First-principles data

- V2FeAg2RbO8 (space group P-3), neutral rubidium antisite on the silver site, 42-atom cell, from the pure elements: DFT-r2SCAN (remark: not the ground state) defect formation energy -2.15 eV
- gold oxychloride (space group R-3), neutral oxygen vacancy, 36-atom cell, from the pure elements: DFT-r2SCAN defect formation energy 1.75 eV
- thorium(IV) sulfide (space group Fm-3m), neutral native thorium interstitial, 48-atom cell, S-rich: DFT (LDA) (remark: doubtful: it includes the strain energy of another functional's geometry) defect formation energy 4.96 eV
- SnGe7 (space group P-4m2), neutral germanium vacancy (site 3 of 4), 32-atom cell, Ge-rich: DFT-r2SCAN (remark: doubtful) defect formation energy 2.61 eV
- Y6IrO12 (space group R-3), neutral O vacancy (next to 4 Y), 38-atom cell, from the pure elements: DFT-PBEsol defect formation energy 2.51 eV
- Cu2LuSi2 (space group I4/mmm), neutral silicon vacancy, 25-atom cell, from the pure elements: DFT-r2SCAN defect formation energy 2.12 eV
- Ga3P2As (space group Pmn2_1), neutral gallium vacancy (next to 3 As and 1 P), 24-atom cell, from the pure elements: r2SCAN-L (remark: doubtful: it includes the strain energy of another functional's geometry) defect formation energy 3.59 eV
- AgY3Ca3S8 (space group R-3m), neutral silver antisite on the yttrium site, 30-atom cell, from the pure elements: DFT-r2SCAN defect formation energy 5.62 eV
- BiSn2Sb3Te8 (space group Cm), neutral tellurium vacancy (site 6 of 8), 42-atom cell, from the pure elements: BEEF-vdW (remark: doubtful: it includes the strain energy of another functional's geometry) defect formation energy 1.34 eV
- InCu2Rh (space group I-4m2), neutral copper vacancy (site 2 of 2), 32-atom cell, from the pure elements: PET-OMAD-S (machine-learned potential) defect formation energy 0.86 eV
- Pt4Zr3Sb4 (space group I-42m), neutral antimony antisite on the zirconium site (site 1 of 2), 33-atom cell, from the pure elements: DFT-PBEsol defect formation energy 2.92 eV
- Cd5Mg2Se2Te5 (space group Cm), neutral selenium vacancy (next to 1 Cd and 3 Mg), 42-atom cell, from the pure elements: DFT-r2SCAN defect formation energy 3.83 eV
- Ge6STe5 (space group Pm), neutral germanium vacancy (site 3 of 6), 24-atom cell, from the pure elements: DFT-PBEsol (remark: doubtful) defect formation energy 0.87 eV
- Mo3S3Se2Te (space group P3m1), neutral native tellurium interstitial, 36-atom cell, from the pure elements: DFT-r2SCAN (remark: doubtful: it includes the strain energy of another functional's geometry) defect formation energy 3.26 eV
- MoW3Nb3 (space group Cm), neutral tungsten vacancy (site 1 of 3), 28-atom cell, from the pure elements: DFT-r2SCAN defect formation energy 3.94 eV
- Ni9Nb2La (space group C2/m), neutral nickel vacancy (10-fold site), 36-atom cell, from the pure elements: DFT-PBEsol defect formation energy 1.97 eV
- GeSi3 (space group Pmm2), neutral germanium antisite on the silicon site (next to 1 Ge and 3 Si), 32-atom cell, Ge-rich: DFT-PBEsol defect formation energy 0.06 eV
- SnSi3 (space group P-4m2), neutral silicon vacancy (site 1 of 5), 24-atom cell, Sn-rich: DFT-PBEsol defect formation energy 2.08 eV
- TiCo2Al3 (space group P4/mmm), neutral Ti-on-Co antisite, 24-atom cell, from the pure elements: AM05 (remark: doubtful: it includes the strain energy of another functional's geometry) defect formation energy 1.85 eV
- Pd6SrSi4 (space group P-6m2), neutral silicon antisite on the palladium site (11-fold site), 33-atom cell, from the pure elements: MACE-MPA-0 (machine-learned potential) defect formation energy 2.32 eV
- Mo5NbTi2 (space group I4/mmm), neutral molybdenum antisite on the niobium site, 32-atom cell, from the pure elements: DFT-r2SCAN defect formation energy -0.09 eV
- AlGaBN3 (space group Cmc2_1), neutral native nitrogen interstitial, 24-atom cell, from the pure elements: DFT-r2SCAN defect formation energy 2.62 eV
- Ba3AlSn2O9 (space group P-3m1), neutral O vacancy (next to 2 Sn), 30-atom cell, from the pure elements: DFT-PBEsol defect formation energy 1.15 eV
- lutetium titanate (space group C2/m), neutral oxygen vacancy (3-fold site), 33-atom cell, from the pure elements: DFT-r2SCAN defect formation energy 6.54 eV
- AuCuCs2I6 (space group I4/mmm), neutral native cesium interstitial, 30-atom cell, from the pure elements: DFT-r2SCAN defect formation energy -1.50 eV
- Nb5W3 (space group P4/mmm), neutral Nb vacancy (site 1 of 3), 32-atom cell, Nb-rich: PET-OMat-S (machine-learned potential) defect formation energy 4.82 eV
- Ga5AuLa (space group P4/mmm), neutral gold vacancy, 28-atom cell, from the pure elements: DFT (LDA) (remark: doubtful: it includes the strain energy of another functional's geometry) defect formation energy 1.94 eV
- In5Al3As4Sb4 (space group R3m), neutral In vacancy (site 1 of 5), 64-atom cell, from the pure elements: DFT-PBEsol (remark: doubtful) defect formation energy 3.01 eV
- ZrY2CaP4 (space group P2/m), neutral yttrium vacancy (site 2 of 2), 32-atom cell, from the pure elements: PET-OMAD-S (machine-learned potential) defect formation energy 7.15 eV
- GeBi2Se4 (space group R-3m), neutral selenium antisite on the bismuth site, under +0.8% of biaxial strain in the (0001) plane (on the ordered crystal's own axes), 28-atom cell, from the pure elements: DFT-r2SCAN (remark: doubtful: it includes the strain energy of another functional's geometry) defect formation energy -0.82 eV
- PbMg4P2As2 (space group P4/mmm), neutral lead vacancy, 36-atom cell, from the pure elements: DFT-PBEsol defect formation energy 2.28 eV
- Mo2NaCs3O8 (space group P-3m1), neutral helium at an interstitial site, 28-atom cell, from the pure elements: PET-OMAD-S+D3(BJ) (machine-learned potential) defect formation energy 0.51 eV